DFT results

Q: What does ωB97M-V/SMD//B3LYP-D4 give for F⁻-induced Si–N bond scission in the SiCN model cluster Si(CH$_{3}$)(NH$_{2}$)$_{2}$-NHSiH$_{3}$ in water (3 extra explicit H2O, [etchant] = 1 M, associative pathway) (remark: this method missed its lab check; ωB97M-V's Si-N barriers are far below those from measured etch rates)?
A: The largest free energy barrier at 25 °C measured from the reactants or any preceding minimum is 91.3 kJ mol⁻¹, the lg(k/s⁻¹) per bond from Eyring theory at 25 °C and c(etchant) = 1 mol/L is -3.2 and the per-bond log_10(k$_{TST}$/L mol⁻¹ s⁻¹) at 25 °C in the dilute limit is -3.2.